First-principles data

We ran r2SCAN+rVV10//rev-vdW-DF2 on the surface reaction SiH₃F* → SiH₃* + F* on the Si-terminated PtSi(011) surface (axes b < a < c) (remark: the same calculation in rev-vdW-DF2 missed its lab check) and found that its activation energy (Ea) relative to the adsorbed reactant state is 0.49 eV and its transition-state energy referenced to the vapor-phase reactant is 0.21 eV.

We ran optB88-vdW//rev-vdW-DF2 on Al(CH₃)I₂* → Al(CH₃)I* + I* on Mo(110) (remark: the same calculation in rev-vdW-DF2 missed its lab check; a bond is so stretched that an adsorbate may be little more than its pieces; a pose with a barely broken bond is lower; the path may not begin at the reactant's pose) and found that its activation energy (Ea) relative to the adsorbed reactant state is 3.08 eV.

When NHNH* → NHN* + H* on Ru(0001) is calculated with optB88-vdW//rev-vdW-DF2 (remark: the same calculation in rev-vdW-DF2 missed its lab check), the activation energy (Ea) relative to the adsorbed reactant state is 1.08 eV and the transition-state energy referenced to the vapor-phase reactant is -1.43 eV.

We ran RPBE//rev-vdW-DF2 on TaBr₂* dissociation to TaBr* + Br* over ε-TaN(101̄1) with N termination and found that its activation energy (Ea) relative to the adsorbed reactant state is 0.10 eV.

When the reaction Cu(hfac)(vtms)* → Cu(CF3C(O)CC(CF3)O)(vtms)* + H* on Al-terminated θ-CuAl2(001) precovered with 15.9 Al per nm² (1.83 nm² cell, hfac: hexafluoroacetylacetonate, vtms: vinyltrimethylsilane, SiC5H12) is calculated with RPBE//rev-vdW-DF2 (remark: the surface itself rearranges; a bond is so stretched that an adsorbate may be little more than its pieces; an adsorbed state may be short-lived; it may split as it lands; the barrier may be far too high, as the path may not begin at the reactant's lowest pose), the activation energy (Ea) relative to the adsorbed reactant state is 2.10 eV.

When the reaction AlH(CH3)Br* → AlHBr* + CH3* on Al-terminated Al3Ta(110) is calculated with r2SCAN+rVV10//rev-vdW-DF2 (remark: the same calculation in rev-vdW-DF2 missed its lab check; the top lies below the separated reactants or products), the activation energy (Ea) relative to the adsorbed reactant state is 0.56 eV and the transition-state energy referenced to the vapor-phase reactant is -1.70 eV.

When the reaction IrO(MeCp)* → IrO* + (MeCp)* on Ir(111) is calculated with r2SCAN+rVV10//rev-vdW-DF2 (remark: the same calculation in rev-vdW-DF2 missed its lab check; the path may rise further; only an estimate, as no saddle converged), the activation energy (Ea) relative to the adsorbed reactant state is 1.09 eV.

When SiH₃F* dissociation to SiH₂F* and H* on Mo/Si-terminated t-MoSi₂(110) is calculated with rev-vdW-DF2 (remark: this method missed its lab check; it probably has a faster way to split), the activation energy (Ea) relative to the adsorbed reactant state is 0.03 eV and the transition-state energy referenced to the vapor-phase reactant is -1.32 eV.